Computed values

| Crystal | System | Theory | Remark | Result |
|---|---|---|---|---|
| the gas-phase reaction Ag(hfac)(C2Me2) → Ag(hfac) + butyne | C2Me2: 2-butyne, butyne: 2-butyne, hfac: hexafluoroacetylacetonato | CCSD(T)//PBE0-D3(BJ) | not checked against measurements | BDE at 298 K 115.4 kJ mol⁻¹ |
| gaseous SiMe3(Me-amd) | Me-amd: N,N'-dimethylacetamidinato | PBE0-D3(BJ) | - | permanent dipole moment 2.16 D; E(HOMO) -6.00 eV; calculated ε_LUMO − ε_HOMO 5.69 eV; ZPVE 637.9 kJ mol⁻¹; S°_298 506 J/(mol K); harmonic IR peak position of the most intense band 1724 cm^-1 |
| clean Ru(0001) vs. SiOCH modelled as methylated a-SiO₂ with 2.8 Si-CH₃/nm² and 1.4 OH/nm² | initial uptake of (1,3-cyclohexadiene)(p-cymene)ruthenium after the inhibitor aniline (100 Pa; a layer with a one-molecule gap in each cell wherever it stays), precursor supplied at 10 Pa | transition-state theory on rev-vdW-DF2//r²SCAN+rVV10 (no better than guessing on published processes) | this method missed its lab check on sticking probabilities; first steps on ideal surfaces, not a film's selectivity; one patch of a glass that a learned potential made; the limits are for a further step that takes 1 s or no time; the slab may have a lower form; this approach missed its lab check on selectivity; uptake on Ru(0001) may be too high; uptake on SiOCH is rough | lower limit of log10 of the uptake-rate ratio Ru(0001)/SiOCH at 150 °C 9.8; lower limit of log10 of the uptake-rate ratio Ru(0001)/SiOCH at 250 °C 9.3; lower limit of log10 of the uptake-rate ratio Ru(0001)/SiOCH at 350 °C 9.0; log10(uptake rate on Ru(0001) / uptake rate on SiOCH) at 150 °C, upper limit 16.1; log10(uptake rate on Ru(0001) / uptake rate on SiOCH) at 250 °C, upper limit 16.9; log10(uptake rate on Ru(0001) / uptake rate on SiOCH) at 350 °C, upper limit 17.4 |
| aqueous-phase scission of the silicon–oxygen bond in Si(OSiH₃)₂F-OSiH₃ (a molecular model for SiO₂) by H₂O₂ (whose oxygen–oxygen bond stays intact) | 3 additional explicit water molecules, 1 M etchant, associative mechanism | r²SCAN-D4/SMD//B3LYP-D4 | this method missed its lab check | activation free energy at 25 °C (largest rise from the reactants or any earlier minimum) 76.7 kJ mol⁻¹; log₁₀(k_TST/s⁻¹) per bond (25 °C, [etchant] = 1 M) -0.6 |
| a-HfO₂/a-In₃GaZn₂O₈ stack | O atom (bonded to 4 Hf at 2.03 to 2.42 Å; 4.8 Å into the amorphous HfO2 from the interface) in a stack | DFT-HSE06 | one small model of the interface | oxygen partial atomic charge (IAO scheme, ground state) -0.77 e |
| Cr(CO)₆(ads) on clean Rh(111) | 1.01 intact molecules per nm² | r²SCAN+rVV10 | at best metastable, as a reacted form is lower in r2SCAN+rVV10 | shortest nonbonded O···Rh distance between adsorbate O and surface Rh 2.85 Å |
| wz-AlN:Zn,Si with 16.7% Zn and 16.7% Si as percentages of all cation sites | (0001) film, +1% biaxial strain, one Al₃₂Zn₈Si₈N₄₈ SQS | r²SCAN+rVV10 | - | calculated density 3.749 g/cm^3; effective polar phonon frequency perpendicular to the c axis 620 cm^-1; c-axis effective polar phonon wavenumber 591 cm^-1 |
| one Ir atom on free-standing 1L 1H-MoS₂ with a 21.8°-misoriented 5-7 tilt boundary with S-S bonds | initial adsorption site, periodic layer of 120 atoms per supercell | r²SCAN+rVV10 | the cell has a second, opposite boundary | highest occupied molecular orbital (HOMO) energy with respect to the vacuum on the atom's side of the sheet -5.50 eV; LUMO energy relative to the vacuum level on the atom's side -5.44 eV |
| borophosphosilicate glass with three B and two P to 14 Si (modelled as Si28B6P4O75) | reaction P=O + H2O → P(OH)-OH of one molecule with one P=O bond, lowest found in a search over such bonds | r²SCAN+rVV10 | barely checked against measurements; the glass is a bond-switching model; probably about 0.2 eV too low, to judge by coupled cluster on molecules; a higher saddle may lie on the way | saddle-point energy (isolated molecule + pristine glass taken as zero) 0.33 eV |
| decomposition of adsorbed CC(C)O to adsorbed CCO and adsorbed atomic carbon on the Ru(101̄5) surface | - | optB88-vdW//rev-vdW-DF2 | not checked against measurements | surface reaction energy ΔE, each adsorbate in its own cell -0.60 eV |
| gas-phase dissociation GaMe(NEt2) → Ga(NEt2) + CH3 | - | ωB97M-V//ωB97X-D3(BJ) | not checked against measurements | bond dissociation energy (BDE) at 0 K 1.05 eV |
| (100)-oriented orthorhombic Hf₀.₅Zr₀.₅O₂ on amorphous SiO₂ | O atom (bonded to 2 Zr at 2.04 to 2.17 Å and 1 Hf at 2.15 Å; 2.4 Å from the defect's centre; 1.9 Å into the orthorhombic Hf0.5Zr0.5O2 from the interface) at interstitial H (charge -1; 0.4 Å into the amorphous SiO2 from the interface) in a stack | r²SCAN ΔSCF on HSE06 geometries | atoms' shifts narrowly missed their lab check; one small model of the interface; the alloy is an ordered stand-in | ΔE_B(O 1s) relative to the same atom in the defect-free system -0.30 eV |